{"formula": "Ta substituting for one Co atom at a depth of 0.1 Å in Co/Si-terminated CoSi(100)", "xc": "BEEF-vdW on rescaled rev-vdW-DF2 geometries", "remark": "the same calculation in rev-vdW-DF2 missed its lab check on pure metals; the clean slab may be magnetic", "ΔE for host + Ta(s) → host with Ta replacing one Co + Co(s, ferromagnetic) [eV]": 1.57}